{"formula": "MoH2Cp2 adsorbed on Si-terminated hexagonal MoSi2(10-11)", "xc": "rev-vdW-DF2", "shortest H–Si bond length between adsorbate and surface [Å]": 1.74, "maximum Mo–C bond distance in the adsorbate [Å]": 2.35, "maximum C-C bond length within the adsorbate [Å]": 1.44, "maximum Mo–H bond distance in the adsorbate [Å]": 1.83}
{"formula": "clean p(2×2) Si(100) with tilted (buckled) surface dimers and adsorbed SiH₃(NiPr₂)", "case": "coverage 0.85 per nm², intact", "xc": "r2SCAN+rVV10", "remark": "at best metastable, as a reacted form is lower in r2SCAN+rVV10", "shortest bond from adsorbate H to surface Si [Å]": 1.67, "largest change in Si-H bond length on adsorption [Å]": 0.122, "largest change in Si-N bond length on adsorption [Å]": -0.027, "largest change in C-N bond length on adsorption [Å]": 0.012}